Calculated properties

Formula, Symmetry, Case, Theory, Remark, Result
alpha-Al2O3, "R-3c, rhombohedral", "Al-site vanadium, in its lowest form at each charge", DD-r2SCAN, the supercell may bias an open shell's anisotropy; not checked against measurements, "lowest principal value of the elastic dipole (positive if it expands the crystal) (charge -1, Fermi level at the valence band top) 6.3 eV; middle principal value of the elastic dipole (positive if it expands the crystal) (charge -1, Fermi level at the valence band top) 16.4 eV; highest principal value of the elastic dipole (positive if it expands the crystal) (charge -1, Fermi level at the valence band top) 16.4 eV"
m-ZrO2, -, "O-site N complexed with Zr-site Y, in its lowest form at each charge", r²SCAN, not checked against measurements, "lowest principal value of the elastic dipole (positive if it expands the crystal) (charge +4, Fermi level at the valence band top) 11.7 eV; middle principal value of the elastic dipole (positive if it expands the crystal) (charge +4, Fermi level at the valence band top) 24.8 eV; highest principal value of the elastic dipole (positive if it expands the crystal) (charge +4, Fermi level at the valence band top) 25.7 eV"
m-HfO2, -, "Hf-site La complexed with Hf-site Sn, in its lowest form at each charge", DD-r2SCAN, the pair may not be bound; not checked against measurements, "lowest principal value of the elastic dipole (positive if it expands the crystal) (charge -3, Fermi level at the valence band top) 35.8 eV; middle principal value of the elastic dipole (positive if it expands the crystal) (charge -3, Fermi level at the valence band top) 43.9 eV; highest principal value of the elastic dipole (positive if it expands the crystal) (charge -3, Fermi level at the valence band top) 51.2 eV"
GaN, -, "Ga-site Li complexed with Ga-site Sn, in its lowest form at each charge", DD-r2SCAN, not checked against measurements, lowest principal value of the elastic dipole (positive if it expands the crystal) (charge 0) 8.6 eV; middle principal value of the elastic dipole (positive if it expands the crystal) (charge 0) 10.0 eV; highest principal value of the elastic dipole (positive if it expands the crystal) (charge 0) 12.3 eV
4H-SiC, "P63mc, hexagonal", "Si-site Al complexed with antisite Si on the C sublattice, in its lowest form at each charge", HSE, not checked against measurements, "lowest principal value of the elastic dipole (positive if it expands the crystal) (charge +1, Fermi level at the valence band top) 0.1 eV; middle principal value of the elastic dipole (positive if it expands the crystal) (charge +1, Fermi level at the valence band top) 32.5 eV; highest principal value of the elastic dipole (positive if it expands the crystal) (charge +1, Fermi level at the valence band top) 32.5 eV"
Si, -, "substitutional Au atom complexed with interstitial F, in its lowest form at each charge", r²SCAN, -, "lowest principal value of the elastic dipole (positive if it expands the crystal) (charge -1, Fermi level at the valence band top) -0.3 eV; middle principal value of the elastic dipole (positive if it expands the crystal) (charge -1, Fermi level at the valence band top) 11.3 eV; highest principal value of the elastic dipole (positive if it expands the crystal) (charge -1, Fermi level at the valence band top) 17.3 eV"
hafnon (HfSiO4), -, "interstitial Sb, in the lowest form on its migration path", r²SCAN, a rival form or path lies close; not checked against measurements, "lowest principal value of the elastic dipole (positive if it expands the crystal) (charge +3, Fermi level at the valence band top) 23.4 eV; middle principal value of the elastic dipole (positive if it expands the crystal) (charge +3, Fermi level at the valence band top) 35.1 eV; highest principal value of the elastic dipole (positive if it expands the crystal) (charge +3, Fermi level at the valence band top) 44.6 eV"